Calculated properties

compound & system & theory & remark & bond length C-H [Å] & shortest bond length C-C [Å] & longest bond length C-C [Å] & height above the adsorbate-free surface's top heavy atom [Å] \\
\hline
bare (001) surface of C54-TiSi$_{2}$ & C atom (bonded to H and 2 C; one of 4 alike) of intact adsorbed benzotriazole, at a coverage of 0.64/nm² & r2SCAN+rVV10 & the thin slab distorts; the surface is metastable, as it has a lower form & 1.08 & 1.39 & 1.40 & 4.0 \\